DFT results

1. 2H-aluminum nitride, Y dopant on an Al site, charge +1, spin 1/2, about Cs symmetry, nucleus: N with 3 Al at 1.85 to 1.88 Å and 1 Y at 2.14 Å, 3.68 Å from the atom with the most spin, mean of 2 alike: DD-PBE0 on HSE06 geometries ¹⁴N isotropic hyperfine coupling constant 0.54 MHz, axial part b of the ¹⁴N hyperfine interaction (A∥ = a_iso + 2b) 1.25 MHz, ¹⁴N quadrupole coupling constant e²qQ/h -1.01 MHz, net spin within the atom's Voronoi cell 0.024 electrons
2. boron nitride in F-43m, pair made of a Si dopant on a B site and the B vacancy, charge -1, spin 1/2, about Cs symmetry, nucleus: N with 4 B at 1.56 to 1.58 Å, 2.43 Å from the atom with the most spin, mean of 2 alike: DD-PBE0 on HSE06 geometries ¹⁴N isotropic hyperfine coupling constant 8.53 MHz, axial part b of the ¹⁴N hyperfine interaction (A∥ = a_iso + 2b) 2.71 MHz, ¹⁴N quadrupole coupling constant e²qQ/h 0.14 MHz, net spin within the atom's Voronoi cell 0.042 electrons
3. hexagonal gallium(III) nitride, pair made of an Al dopant on a Ga site and a Mn dopant on a Ga site, charge -1, spin 5/2, about C1 symmetry, nucleus: N with 3 Ga at 1.90 to 1.91 Å and 1 Mn at 2.08 Å, 2.08 Å from the atom with the most spin: PBEsol on HSE06 geometries ¹⁴N isotropic hyperfine coupling constant 1.30 MHz, axial part b of the ¹⁴N hyperfine interaction (A∥ = a_iso + 2b) 0.38 MHz, ¹⁴N quadrupole coupling constant e²qQ/h -1.35 MHz, net spin within the atom's Voronoi cell 0.091 electrons